DFT results

With HSE06 on r2SCAN geometries, we obtain for an In atom (bonded to 4 O; to 5 O without the defect; 2.16 Å from the defect) at an O vacancy (charge +2; the missing O was bonded to 4 In; nearest metals In at 2.2 Å, In at 2.2 Å, In at 2.7 Å, In at 3.4 Å and In at 3.7 Å) in non-crystalline In–Ga–Zn oxide with [In]:[Ga]:[Zn] = 4:1:1 (remark: such values missed their lab check, which had only other elements; a learned potential made the glass; includes a lasting rearrangement of the glass) a QCC C_Q for In-115 of 203 MHz. With scalar-relativistic r2SCAN, we obtain for a free pair of neutral beryllium and technetium atoms (unrestricted formalism, lowest electronic state obtained) a Nα − Nβ at R = 0.1 Å of 1, a Nα − Nβ at R = 0.125 Å of 1, a Nα − Nβ at R = 0.15 Å of 1, a Nα − Nβ at R = 0.2 Å of 1, a Nα − Nβ at R = 0.25 Å of 1 and a Nα − Nβ at R = 0.3 Å of 1. Calculations on the reaction Si(CH3)(OC(CH3)(CHC(CH3)(O)))* → acac* + SiCH3* on Mo(110) (acac: acetylacetonate) with harmonic transition-state theory on r2SCAN+rVV10//rev-vdW-DF2 (remark: the same calculation in rev-vdW-DF2 missed its lab check on barriers) yield a log10(k1/s⁻¹), forward step, T = 200 °C of 12.3, a log10(k1/s⁻¹), forward step, T = 300 °C of 12.4, a log10(k1/s⁻¹), forward step, T = 400 °C of 12.5 and a log10 of the reverse rate coefficient in s⁻¹ per surface site at 300 °C, for unit coverages of the reacting species of 4.3. With ωB97M-V//ωB97X-D3(BJ), we obtain for gaseous MoMe(CO)3 (name: tricarbonyl(methyl)molybdenum) a carbon 2p content of the orbital vacated by vertical electron removal of 44 %, a molybdenum 4d content of the orbital vacated by vertical electron removal of 27 %, an oxygen 2p content of the orbital vacated by vertical electron removal of 18 % and a root-mean-square radius of the orbital emptied on vertical ionisation of 2.1 Å. With r2SCAN+rVV10, we obtain for WCl₅ on AlN(0001) where each top Al atom carries either NH₂ (three in four) or NH₃ (one in four) (adsorbed without dissociation, 1.00/nm²) (remark: the slab has an unscreened polarization field; a bond of the surface opens) a shortest W_ads–N_surf bond distance of 2.02 Å, a shortest H···Cl hydrogen-bond distance (surface N-H donor) of 2.26 Å and a largest Δr(W–Cl) upon adsorption of 0.177 Å. With r2SCAN+rVV10//PBE0-D3(BJ), we obtain for the gas-phase reaction AlH2(MeCp) → AlH + cyclo[C(CH3)CHCH2CHCH] (remark: not checked against measurements) a ΔH_rxn at 298 K of 233.3 kJ/mol. Calculations on a Ga atom (bonded to 4 O; 2.93 Å from the defect) at interstitial H (charge +1; as a hydroxyl; nearest metals In at 2.5 Å, In at 2.7 Å, In at 2.7 Å, Ga at 2.8 Å and Ga at 2.9 Å) in amorphous In-Ga oxide (In:Ga = 3:1) with HSE06 on r2SCAN geometries (remark: such values missed their lab check; a learned potential made the glass; includes a lasting rearrangement of the glass) yield a C_Q(⁷¹Ga) of 11.0 MHz. With HSE06 on r2SCAN geometries, we obtain for an O atom (bonded to 2 In and 1 Ga at 1.89 to 2.14 Å) in indium gallium oxide (amorphous, 1 In per 1 Ga) (pristine, quenched model 4) (remark: such values missed their lab check; a learned potential made the glass) a ¹⁷O quadrupolar coupling constant C_Q of 4.98 MHz. Calculations on a surface Hf atom (bonded to 6 O, and to O of the adsorbate; 2.3 Å below the adsorbate-free surface's top heavy atom; one of 2 alike) beside intact adsorbed MeCHO on amorphous HfO₂ surface with OH at an areal density of 6.7 nm⁻² (surface coverage 0.84 nm⁻²) with r2SCAN ΔSCF on r2SCAN+rVV10 geometries (remark: its lab check passed, but had no case like this; one small patch, and a learned potential made the glass; its calibration, in a metal, may not carry over; a bond of the surface opens; less sure for a transition metal in a compound) yield a Hf 4f7/2 core ionization energy (relative to the vacuum level of the surface with no adsorbate, calibrated using one experimental peak) of 20.95 eV. Calculations on an isolated pair of neutral Zn and Y atoms (lowest electronic state found, head-on collision, by centre-of-mass energy) with scalar-relativistic LDA (remark: not checked against measurements) yield a distance of closest approach at 1 eV of 2.120 Å, a distance of closest approach at 3 eV of 1.914 Å, a distance of closest approach at 10 eV of 1.621 Å, a distance of closest approach at 30 eV of 1.342 Å, a distance of closest approach at 100 eV of 1.054 Å and a distance of closest approach at 300 eV of 0.817 Å. With ωB97M-V//PBE0-D3(BJ), we obtain for the gas-phase reaction Ge(iPr)4 → GeH(iPr)3 + propene (remark: not checked against measurements) a heat of reaction at 298 K (ΔH, negative if exothermic) of 96.5 kJ/mol, a reaction free energy at 298 K and 1 bar of 37 kJ/mol, a reaction free energy at 500 K and 1 bar of -4 kJ/mol and a reaction free energy at 700 K and 1 bar of -44 kJ/mol. Calculations on the reaction [C4H9O3P]H* + HfCp(NMe2)3 → [C4H9O3P]Hf(C5H5)(NMe2)2* + HNMe2 (HfCp(NMe2)3 = (cyclopentadienyl)tris(dimethylamido)hafnium) at a full inhibitor layer of butylphosphonic acid (bound by BuPO3H2 → PC4H10O3* + ½ H2; 5.4 per nm²), less one molecule per cell, on bare copper(111) (1.48 nm² of surface per supercell) with r2SCAN+rVV10 (remark: not checked against measurements; the reference layer relaxed to a lower form) yield a ΔEr for forming the adsorbed products from the non-interacting reactants of 0.79 eV. Calculations on a Se_C center in 4H-carborundum (P6₃mc) (lowest formation energy configuration for each q) with HSE06 hybrid DFT (remark: not checked against measurements) yield a relaxation volume (charge state +1, electron reservoir at the VBM) of 13.8 Å^3, a ΔV_rel (q = +1, EF = EC) of 14.2 Å^3, a strain derivative of the defect formation energy, dE_f/dε, for biaxial tension in the (001) plane, q = +1, EF at the VBM of -405 meV/%, a minimum ∂E_form/∂ε over orientations, uniaxial tension along [100] with lateral relaxation, charge state +1, Fermi level at Ev of -165 meV/% and a maximum strain derivative of the defect formation energy over orientations, uniaxial tension along [100], charge state +1, Fermi level at the VBM of -151 meV/%. With transition-state theory on r2SCAN+rVV10, we obtain for the reaction Si-N + H2O → Si-OH + H-N of one molecule with one Si-N bond in amorphous hydrogenated silicon-rich nitride (SiN:H) with 13 atomic percent hydrogen (simulation cell Si₅₂N₅₆H₁₆) (at one 1.73 Å bond picked as typical, with the attacked Si bonded to 1 H, 2 N and 1 Si, and the leaving N to 3 Si at angles of 108° and 127° to the bond) (remark: not checked against measurements; the glass is a bond-switching model; other bonds change too; includes the molecule's move from another atom, where it may react more easily; the attacked bond doesn't fully break; no tunnelling or back reaction) a log10(A/s⁻¹) at 25 °C (ZPE term included in A) of 14.8, a log10 rate coefficient (s⁻¹, molecule already at the bond, 400 °C) of -0.8, a log10(A/s⁻¹) at 400 °C (ZPE term included in A) of 13.6, a log10 rate coefficient (s⁻¹, molecule already at the bond, 900 °C) of 5.0 and a log10(A/s⁻¹) at 900 °C (ZPE term included in A) of 13.3. With DFT (PBEsol), we obtain for t-phase (P42/nmc) Hf₀.₂₅Zr₀.₇₅O₂ with an uncompensated O-vacancy concentration of 4.69% of O sites (zero pressure, one Zr₂₄Hf₈O₆₁ SQS) (remark: not checked against measurements) a minimum pseudocubic lattice parameter of 5.053 Å, an intermediate-length cell edge in the pseudocubic setting of 5.061 Å and a largest of the three pseudocubic cell lengths of 5.157 Å. Calculations on the reaction H* + H* → H2(g) (recombinative desorption) at the two atoms of one dimer (Ge-H and Si-H) on otherwise bare Ge(001)-(2×1) (slab model with a 2.56 nm² lateral cell) with transition-state theory on RPBE//r2SCAN+rVV10 (remark: r2SCAN+rVV10 missed its lab check on barriers; a higher saddle may lie on the way; other bonds change too; the surface rearranged as it relaxed) yield a lg(k/s⁻¹) at 300 °C of -1.5, a lg(k/s⁻¹) at 400 °C of 0.8 and a lg(k/s⁻¹) at 500 °C of 2.4.